Calculated properties

## oxygen vacancy in amorphous In–Zn–O (In:Zn = 1:3)
HSE06 (relaxed in HSE06) results
remark: a learned potential made the glass; not checked against measurements
spread (σ) between samples of the long-range migration energy barrier from the most stable site, charge +2: 0.23 eV